Computed values

We ran DD-RSH-CAM on Ag on W's site in 2H-WSe2 (P63/mmc) (remark: a lower state may be missing) and found that its emission FWHM at room temperature for electron capture in charge state 0 is 0.18 eV.

We ran DD-RSH-CAM on W on the Ti site (W_Ti) in tetragonal TiPbO3 (P4mm) and found that its emission bandwidth at room temperature for hole capture by a center of charge +1 is 0.71 eV.